Computed values

According to harmonic transition-state theory on optB88-vdW//rev-vdW-DF2, the elementary step SiHOC(CH3)(CHC(CH3)(O))(ads) → acac(ads) + SiH(ads) on the Mo(110) surface (acac: acetylacetonate) (remark: the same calculation in rev-vdW-DF2 missed its lab check on barriers) has a log10(k_f/s⁻¹) at 200 °C of 12.6, a log10(k_f/s⁻¹) at 300 °C of 12.7, a log10(k_f/s⁻¹) at 400 °C of 12.7 and a common logarithm of the rate constant of the back reaction in s⁻¹ per site, at 300 °C and unit coverages of 5.4.
At the harmonic transition-state theory on r2SCAN+rVV10//rev-vdW-DF2 level, the dissociation of adsorbed CpH into adsorbed Cp and H on Ru(10-15) (remark: the same calculation in rev-vdW-DF2 missed its lab check on barriers) shows a log10(k_f/s⁻¹) at 200 °C of 9.1, a log10(k_f/s⁻¹) at 300 °C of 9.7, a log10(k_f/s⁻¹) at 400 °C of 10.2, a common logarithm of the rate constant of the back reaction in s⁻¹ per site, at 300 °C and unit coverages of 3.5 and a base-10 logarithm of the reactive sticking coefficient at 300 °C of 0.0.
According to harmonic transition-state theory on optB88-vdW//rev-vdW-DF2, the elementary step Rh(cyclo[CCHCHCHCH])(COD)* → Rh(COD)* + cyclo[CCHCHCHCH]* over Rh(211) (cod: 1,5-cyclooctadiene) (remark: the same calculation in rev-vdW-DF2 missed its lab check on barriers; no saddle, and the path may rise further) has a log10(k_f/s⁻¹) at 200 °C of 7.7, a log10(k_f/s⁻¹) at 300 °C of 8.6, a log10(k_f/s⁻¹) at 400 °C of 9.3 and a common logarithm of the rate constant of the back reaction in s⁻¹ per site, at 300 °C and unit coverages of 4.4.
According to harmonic transition-state theory on optB88-vdW//rev-vdW-DF2, the Langmuir–Hinshelwood step from Ir(acac)3* and O* to Ir(CH3C(O)CC(CH3)O)(acac)2* and OH* on Ir(211) (acac: acetylacetonate) (remark: the same calculation in rev-vdW-DF2 missed its lab check on barriers) has a log10 of the forward rate constant in site⁻¹ s⁻¹ at 200 °C and unit coverages of 1.3, a log10 of the forward rate constant in site⁻¹ s⁻¹ at 300 °C and unit coverages of 3.4, a log10 of the forward rate constant in site⁻¹ s⁻¹ at 400 °C and unit coverages of 4.9 and a common logarithm of the rate constant of the back reaction in s⁻¹ per site, at 300 °C and unit coverages of -7.5.